DFT results

Ga2Ti3N in P4132, neutral missing Ti atom, 24 atoms/cell by HISS => density of states within about 0.4 eV of the Fermi level 0.340 states/eV per atom
ordered Sr0.75Ca0.25Al2 in P3m1 by r²SCAN => lattice constant a 5.822 Å, lattice constant c 9.422 Å
Ta2SnO6 in C2/m, (010) surface, 5.8 Å film by HISS => calculated band gap 4.38 eV
In4N3As (11-20) in P3m1, d_slab = 7.3 Å by HISS => electron affinity 4.37 eV
TaCo2Ni in R-3m, (0001) surface, 12.3 Å film by PBEsol+DMFT => largest lasting moment of a d shell in the paramagnet 0.474 μB, largest instantaneous moment of a d shell 1.499 μB, mass enhancement of the quasiparticles 1.667
RuV2Ti in F-43m, neutral vanadium-on-Ti antisite defect, 32 atoms/cell by r²SCAN => mean outward shift of the defect site's first shell of neighbours -0.033 Å, largest shift of a host atom 0.046 Å
Ga2CuTe4, (101) surface slab, thickness t ≈ 10 Å (ordered-cell indices), Se substitution at the outermost Te sites by r²SCAN => work function 5.57 eV
Ni3IrSc2 in R-3m by PET-OMat-S (machine-learned potential) => elastic constant C44 64.46 GPa, Poisson's ratio (Hill average) 0.317, longitudinal speed of sound in a polycrystal 5.255 km/s, transverse speed of sound in a polycrystal 2.720 km/s, elastic Debye temperature 372.2 K